First-principles data

When Al(N(CH₃)₂)2* on Al-terminated RuAl(100) is calculated with rev-vdW-DF2, the shortest Al(adsorbate)–Al(surface) bond length is 2.46 Å, the nearest-neighbour Al_ads–Ru_surf distance is 2.58 Å, the nearest-neighbour N_ads–Al_surf distance is 2.11 Å, the adsorbate Al–N bond length is 1.95 Å and the longest C–N bond in the adsorbed species is 1.48 Å.
We ran rev-vdW-DF2 on Al(acac)I2 adsorbed on Al-terminated θ-CuAl2(001) (acac: acetylacetonate) (remark: an adsorbate has partly split) and found that its shortest Al(adsorbate)–Al(surface) bond length is 2.72 Å, its nearest-neighbour C_ads–Al_surf distance is 2.17 Å, its nearest-neighbour O_ads–Al_surf distance is 1.87 Å, its nearest-neighbour I_ads–Al_surf distance is 2.64 Å, its longest C–C bond in the adsorbed species is 1.52 Å and its longest Al–O bond in the adsorbed species is 1.90 Å.
We ran rev-vdW-DF2 on Al(CH₃)I₂ on the mixed aluminum/scandium-terminated Al₃Sc (111) surface and found that its shortest Al(adsorbate)–Al(surface) bond length is 2.65 Å, its nearest-neighbour Al_ads–Sc_surf distance is 3.11 Å, its nearest-neighbour I_ads–Sc_surf distance is 3.01 Å, its nearest-neighbour I_ads–Al_surf distance is 3.20 Å, its adsorbate Al–C bond length is 1.97 Å and its adsorbate C–H bond length is 1.10 Å.